First-principles data

With r²SCAN+rVV10, we obtain for O3 adsorbed on bare Ge(111), with adatoms and rest atoms (2×2) (coverage 0.60 per nm², intact) (remark: this method missed its lab check; at best metastable, as a reacted form is lower in r2SCAN+rVV10; a bond of the surface opens) an adsorption energy E_ads (negative = exothermic) of -2.92 eV.
With rev-vdW-DF2//r²SCAN+rVV10, we obtain for O₃/GaN(101̄0)-(NH₂,H) with one NH₂ on every top Ga and one H on every top N (associative (non-dissociative) adsorption at 1.01 nm⁻²) (remark: not checked against measurements; at best metastable, as a reacted form is lower in r2SCAN+rVV10) an adsorption energy E_ads (negative = exothermic) of -0.67 eV.
Calculations on MoO₂Cl₂ on fluorinated MgO(111) carrying 13.1 bridge-bonded F per nm² (associative (non-dissociative) adsorption at 1.09 nm⁻²) with r²SCAN+rVV10 (remark: not checked against measurements) yield an adsorption energy E_ads (negative = exothermic) of -0.37 eV.
With HSE06-D3//r²SCAN+rVV10, we obtain for NF₃ adsorbed on Si(110)-(1×1)-H with monolayer H termination of the top Si atoms (associative (non-dissociative) adsorption at 0.80 nm⁻²) (remark: not checked against measurements; at best metastable, as a reacted form is lower in r2SCAN+rVV10) an adsorption energy E_ads (negative = exothermic) of -0.11 eV.